Simulation summary

## one H2S molecule on free-standing graphene with a six-atom hole (one ring) whose 6 rim atoms each carry one H
transition-state theory on r2SCAN+rVV10 results
remark: not checked against measurements; rough, by a factor of ten or more; no tunnelling
log10 k (through-sheet barrier-crossing rate k in s⁻¹ per opening, from gas at 1 bar, 25 °C): -47.0
log10 of the pre-exponential term of the membrane-crossing rate in s⁻¹ per pore, from feed gas at 1 bar and 25 °C: 2.4
log10 k (through-sheet barrier-crossing rate k in s⁻¹ per opening, from gas at 1 bar, 400 °C): -18.6
log10 of the pre-exponential term of the membrane-crossing rate in s⁻¹ per pore, from feed gas at 1 bar and 400 °C: 3.3

## H$_2$/porous h-BN (one molecule, free-standing monolayer, one six-atom ring removed, one H on each of the 6 pore-edge atoms)
transition-state theory on RPBE-D3(0) on r2SCAN+rVV10 geometries results
remark: not checked against measurements; rough, by a factor of ten or more; no tunnelling
log10 k (through-sheet barrier-crossing rate k in s⁻¹ per opening, from gas at 1 bar, 25 °C): -2.1
log10 k (through-sheet barrier-crossing rate k in s⁻¹ per opening, from gas at 1 bar, 400 °C): 3.2